Calculated properties

formula, system, theory, remark, migration energy Em parallel to [0 1 0] [eV]
θ-alumina, "migration of the hydrogen interstitial, charge state -1", CCSD(T) embedded in RPA+, this method missed its lab check, 1.37